Simulation summary

At the r²SCAN on r²SCAN+rVV10 geometries level, the adsorbed product of the step InMe3 → InMe2* + Me* on bare wurtzite ZnO(10-10) (coverage 0.75 per nm²) (remark: the product may have lower forms) shows an E_vac(with adsorbate) − E_vac(without adsorbate) of -0.29 eV.
According to PBEsol ΔSCF on r²SCAN+rVV10 geometries, a C atom (in C8H24N4Ta; bonded to 3 H and N; one of 8 alike) of the adsorbed product of the step O-H* + Ta(NMe2)5 → O-Ta(NMe2)4* + HNMe2 on OH-terminated bixbyite In2O3(111) with a bridging OH density of 3.4 nm⁻² (coverage 0.56 per nm²) (remark: not checked against measurements; the product may have lower forms) has a C 1s CLS relative to the C bound to 3 H and N in gas-phase PDMAT of -0.51 eV.
At the r2SCAN meta-GGA level, As incorporated on the O sublattice (As_O) in ferroelectric orthorhombic hafnium oxide (on the 4a site with 3 Hf + 1 O neighbours at a mean 2.21 Å) shows a nearest-neighbour distance dNN of As (neighbour: O), charge +7 of 1.81 angstrom and a Δr(As) from the lattice site, q = +7 of 1.76 angstrom.
At the r²SCAN-D4//ωB97X-D3(BJ) level, the MoH4Cl···AlH2Cl product complex formed by gas-phase ligand exchange between MoH3Cl2 and AlH3 (doublet) (remark: not checked against measurements) shows a relative enthalpy ΔH at 298 K (isolated reactants taken as zero) of -194.8 kJ mol⁻¹.